| Compound | Case | Method | Remark | Result |
|---|---|---|---|---|
| amorphous InGaZnO4 with a low mass density of 5.53 g cm⁻³ | O atom (bonded to 1 In and 3 Zn; 3.81 Å from the defect) at an O vacancy (charge 0; the missing O was bonded to 1 In, 1 Ga and 1 Zn; nearest metals Ga at 1.6 Å, In at 1.8 Å, Zn at 1.9 Å, Zn at 3.1 Å and Zn at 3.1 Å) | LAK on r2SCAN geometries | such values missed their lab check; a learned potential made the glass; includes a lasting rearrangement of the glass | ¹⁷O quadrupole coupling C_Q (eQV_zz/h) -3.56 MHz |
| In-Ga-Zn oxide (amorphous, 2:1:2 metal atomic ratio) | O atom (bonded to 3 In and 1 Ga at 1.89 to 2.28 Å), pristine structure from quench run 3 | r2SCAN | such values missed their lab check; a learned potential made the glass | ¹⁷O quadrupole coupling C_Q (eQV_zz/h) 2.11 MHz; asymmetry parameter η of the electric field gradient tensor 0.83 |
| In-Ga-Zn oxide (amorphous, 5:1:6 metal atomic ratio) | O atom (bonded to 4 In; 3.06 Å from the defect) at an O vacancy holding two H (charge +2; as one H on metal and a hydroxyl; the missing O was bonded to 3 In; nearest metals In at 2.0 Å, In at 2.3 Å, In at 2.6 Å, In at 2.9 Å and In at 3.3 Å) | LAK on r2SCAN geometries | such values missed their lab check; a learned potential made the glass | ¹⁷O quadrupole coupling C_Q (eQV_zz/h) -1.42 MHz |
| In-Ga-Zn oxide (amorphous, 2:1:1 metal atomic ratio) | O atom (bonded to 2 Ga and 1 Zn; 2.66 Å from the defect) at interstitial H (charge -1; as H on metal; nearest metals Ga at 1.7 Å, Ga at 1.7 Å, Ga at 2.8 Å, Ga at 3.1 Å and Zn at 3.3 Å) | r2SCAN | such values missed their lab check; a learned potential made the glass; usually not the lowest form at this charge; the sign means little, as η is near 1 | ¹⁷O quadrupole coupling C_Q (eQV_zz/h) -4.73 MHz; asymmetry parameter η of the electric field gradient tensor 0.99 |
| indium gallium oxide (amorphous, 3 In per 1 Ga) | O atom (bonded to 1 In and 2 Ga at 1.86 to 2.11 Å), pristine structure from quench run 4 | HSE06 on r2SCAN geometries | such values missed their lab check; a learned potential made the glass | ¹⁷O quadrupole coupling C_Q (eQV_zz/h) 3.25 MHz |
| indium gallium oxide (amorphous, 1 In per 2 Ga) | O atom (bonded to 3 Ga; 3.00 Å from the defect) at an O vacancy holding two H (charge +2; as one H on metal and a hydroxyl; the missing O was bonded to 1 In and 2 Ga; nearest metals Ga at 1.8 Å, In at 2.1 Å, Ga at 2.2 Å, In at 3.3 Å and Ga at 3.6 Å) | r2SCAN | such values missed their lab check; a learned potential made the glass; the structure isn't a minimum in HSE06 | ¹⁷O quadrupole coupling C_Q (eQV_zz/h) 6.68 MHz; asymmetry parameter η of the electric field gradient tensor 0.29 |
| In-Ga-Zn oxide (amorphous, 1:1:2 metal atomic ratio) | O atom (bonded to 2 In and 1 Zn at 1.91 to 2.26 Å), pristine structure from quench run 1 | LAK on r2SCAN geometries | such values missed their lab check; a learned potential made the glass | ¹⁷O quadrupole coupling C_Q (eQV_zz/h) 3.21 MHz |
| amorphous In-Ga-Zn oxide (In:Ga:Zn = 4:1:1) | O atom (bonded to 3 In and 1 Ga; 2.98 Å from the defect) at an O vacancy holding one H (charge +1; as H on metal; the missing O was bonded to 1 In and 2 Ga; nearest metals Ga at 1.8 Å, In at 2.3 Å, Ga at 2.7 Å, In at 3.6 Å and In at 3.6 Å) | HSE06 on r2SCAN geometries | such values missed their lab check; a learned potential made the glass | ¹⁷O quadrupole coupling C_Q (eQV_zz/h) -1.42 MHz |